First-principles data

## low-cristobalite SiO₂(101) (single-silanol coverage: 4.9 nm⁻²), band of the skeletal bend at CH bonded to two C and O (mixed with the rock of CH3 bonded to C; skeletal bend at Hf bonded to two Cl and three O; 2 modes per cell) at the reacting site after the step O-HfCl3* + iPrOH → O-HfCl2(OiPr)* + HCl (earlier: HfCl4 binds at O-H and loses Cl as HCl), 1.6 nm² per periodic cell
GGA-PBEsol results
remark: such values missed their lab check in r2SCAN+rVV10; another conformer than in r2SCAN+rVV10; the product may have lower forms
intensity-weighted average harmonic wavenumber: 432 cm-1